{"compound": "monoclinic Zn₃Al₂CrO₈", "space_group": "C2/m, monoclinic", "system": "double counting: following, kelvin: 600", "method": "PBEsol+DMFT at 600 K, paramagnetic", "E_g (DMFT, paramagnetic) [eV]": 0.0, "largest long-time local moment (z component, paramagnetic DMFT) [μB]": 2.1, "maximum DMFT instantaneous local moment √⟨m_z²⟩ [μB]": 2.45}
{"compound": "ordoñezite (ZnSb₂O₆)", "method": "PBE", "ΔE_f [eV/atom]": -1.36}
{"compound": "monoclinic FeCrVO₇", "space_group": "C2/m, monoclinic", "method": "r2SCAN+U", "Li insertion capacity [mAh/g]": 97, "average voltage V_ave on Li uptake [V]": 3.66}
{"compound": "satterlyite (Fe₂(PO₄)(OH))", "method": "r2SCAN+U", "ΔE_f [eV/atom]": -1.92}
{"compound": "Sr2MnPdO5", "space_group": "P4/mmm", "method": "r2SCAN", "shear modulus μ [GPa]": 62, "Young's modulus [GPa]": 164}
{"compound": "TaS4", "space_group": "P2/m", "method": "r2SCAN+rVV10", "ρ_calc [g/cc]": 4.60, "cohesive energy of the solid [eV/atom]": 4.80}
{"compound": "TiBe12", "space_group": "I4/mmm", "expt.": "density 2.28 g/cm³ (ceramic)", "method": "PBE", "ρ_calc [g/cc]": 2.33, "decomposition energy (negative if stable) [meV per atom]": 0, "cohesive energy of the solid [eV/atom]": 4.00, "DOS at E_F [per eV per atom]": 0.23}
{"compound": "monoclinic Pb₄HgS₅", "space_group": "C2, monoclinic", "method": "r2SCAN+rVV10", "ΔE_f [eV/atom]": -0.58}